Calculated properties

| Crystal | Symmetry | Case | Method | Remark | ΔE_sub [eV] |
|---|---|---|---|---|---|
| La3GaO | Pm-3m | B substituting for O, 1 in 8 | WC | doubtful: it includes the strain energy of another functional's geometry | 7.5 |
| CuAu-type BiLi | - | Ge dopant on a Bi site, site fraction 1/16 | DFT (PBEsol) | - | 0.6 |
| monoclinic HfCaK₂Se₄ | P2/m, #10 | Sr dopant on a K site (site 2 of 2), site fraction 1/8 | HSE06 hybrid DFT | doubtful: it includes the strain energy of another functional's geometry | -1.1 |
| bixbyite indium oxide | - | Ti dopant on an In site (site 1 of 2), site fraction 1/16 | r2SCAN meta-GGA | - | -3.2 |